{"formula": "LaHfSbO₆", "sg": "P312, trigonal", "case": "-1% biaxial strain parallel to (11-20)", "xc": "PBEsol0", "theoretical band gap [eV]": 5.83}
{"formula": "LiNbCl₆", "sg": "R-3, rhombohedral", "xc": "DFT-LDA", "reciprocal of the direction-averaged inverse hole effective mass [m_e]": 1.346}
{"formula": "WNi", "sg": "Pmma, orthorhombic", "xc": "PET-OMat-S (machine-learned potential)", "remark": "without LO-TO splitting", "maximum zone-center phonon frequency (no LO-TO splitting) [cm⁻¹]": 244}
{"formula": "rutile MoO₂", "case": "-1.5% biaxial strain parallel to (110)", "xc": "r2SCAN meta-GGA", "mean density of states in a window of roughly ±0.2 eV centred on EF [states/eV per atom]": 0.211, "spin polarization near EF [%]": 99.99, "maximum spin magnetic moment on a single atom [Bohr magnetons]": 1.386, "energy relative to the unstrained structure [meV/atom]": 10.57, "average of the two in-plane principal stresses (tension taken as positive) [GPa]": -10.19}
{"formula": "NaNbWO₆", "sg": "P-42₁m, tetragonal", "case": "-0.5% biaxial strain parallel to (001)", "xc": "DD-RSH-CAM", "theoretical smallest direct gap [eV]": 4.967}
{"formula": "La₅InSe₄", "sg": "I4/m, tetragonal", "case": "ε_[110] = +1%, uniaxial", "xc": "PET-OMat-S (machine-learned potential)", "energy relative to the unstrained structure [meV/atom]": 0.561, "σ (uniaxial, tension positive) [GPa]": 0.597}
{"formula": "YSc₃BN₅", "sg": "Imm2, orthorhombic", "xc": "DFT (PBEsol)", "photon energy at which the absorption coefficient reaches 10 μm⁻¹ [eV]": 1.560, "R at 589 nm [%]": 36.95, "refractive index n (λ = 589 nm)": 3.632, "optical constant k at λ = 589 nm": 1.259, "refractive index n (λ = 193 nm)": 2.242, "optical constant k at λ = 193 nm": 1.681}
{"formula": "In₂GeS₄", "sg": "I-4m2, tetragonal", "xc": "DFT-LDA", "mean density of states in a window of roughly ±0.2 eV centred on EF [states/eV per atom]": 0.180}
{"formula": "ZrV₂CrC₄", "sg": "R3m, rhombohedral", "xc": "r2SCAN meta-GGA", "remark": "doubtful", "E_f [eV atom⁻¹]": -0.45}
{"formula": "ordered Nb₃Al₀.₅Ga₀.₅C", "sg": "Amm2, orthorhombic", "xc": "r2SCAN meta-GGA", "longest Nb–X distance (X = first-shell neighbor) [Å]": 2.206}
{"formula": "C14H16Cu2N8S4", "sg": "P-1", "case": "at 1 GPa", "xc": "rVV10", "remark": "without LO-TO splitting", "maximum zone-center phonon frequency (no LO-TO splitting) [cm⁻¹]": 3465}
{"formula": "MoCoCu₂", "sg": "P4/mmm, tetragonal", "xc": "DFT (PBEsol)", "cell volume per atom [Å3/atom]": 12.2}
{"formula": "V2Co", "sg": "P-3m1", "xc": "PET-OMat-S (machine-learned potential)", "bulk elastic modulus [GPa]": 177}
{"formula": "Lu₃AlO", "sg": "Pm-3m, cubic", "xc": "DFT (PBEsol)", "cell volume per atom [Å3/atom]": 18.9}
{"formula": "Ru₆Cd₅P", "sg": "Immm, orthorhombic", "xc": "DFT (PBEsol)", "mean density of states in a window of roughly ±0.4 eV centred on EF [states/eV per atom]": 1.067, "spin polarization near EF [%]": -0.48, "G_VRH [GPa]": 56.37, "Hill Young's modulus EH [GPa]": 149.9, "maximum spin magnetic moment on a single atom [Bohr magnetons]": 0.236, "Poisson's ratio νH in the Hill approximation": 0.330}
{"formula": "Y₂Fe₂In", "sg": "Cmmm, orthorhombic", "case": "+1.6% biaxial strain parallel to (010)", "xc": "optPBE-vdW", "mean density of states in a window of roughly ±0.2 eV centred on EF [states/eV per atom]": 0.969, "energy relative to the unstrained structure [meV/atom]": 4.338, "average of the two in-plane principal stresses (tension taken as positive) [GPa]": 2.106}
{"formula": "Al2SSeTe", "sg": "P1", "case": "P1 order with 62% unlike pairs", "xc": "TASK", "reciprocal of the direction-averaged inverse hole effective mass [m_e]": 1.049, "50th-percentile optical transition energy [eV]": 7.109}
{"formula": "Co₃AgCu₄", "sg": "Cm, monoclinic", "xc": "r2SCAN meta-GGA", "cell volume per atom [Å3/atom]": 12.1}
{"formula": "Sr₂MgCl₆", "sg": "C2/m, monoclinic", "xc": "r2SCAN meta-GGA", "50th-percentile optical transition energy [eV]": 10.13}
{"formula": "Mg₄Rh₂NiAu", "sg": "R-3m, rhombohedral", "xc": "mBEEF", "remark": "doubtful: it includes the strain energy of another functional's geometry", "E_f [eV atom⁻¹]": -0.56}
{"formula": "Rb₂Cu₂HfTe₄", "sg": "C2/m, monoclinic", "xc": "PET-OMat-S (machine-learned potential)", "wavenumber of the lowest-lying optical phonon at the Brillouin zone centre (negative if imaginary) [cm⁻¹]": 17.20}
{"formula": "ordered Hf₀.₅Zr₀.₅STe", "case": "2D form, uniaxially strained in-plane by +1.5%, normal to a shortest lattice vector, remaining dimensions unchanged", "xc": "DFT (PBEsol)", "work function φ [eV]": 5.07}
{"formula": "W3TiC2Ge2", "sg": "P3m1", "case": "on the lattice of Nb3TiC2Ge2", "xc": "r2SCAN meta-GGA", "bulk elastic modulus [GPa]": 158}
{"formula": "Fe6Pt3PdNi2", "sg": "P4/mmm", "xc": "DFT (PBEsol)", "wavenumber of the lowest-lying optical phonon at the Brillouin zone centre (negative if imaginary) [cm⁻¹]": 45.59}